Simulation summary

r²SCAN+rVV10 predicts that VSbS4 (space group C2/m) has a stiffness coefficient c46 of -18.4 GPa.
r²SCAN+U predicts that Ba2GaUO6 (space group Fm-3m) has an absolute local spin moment on U including SOC of 0.83 μB.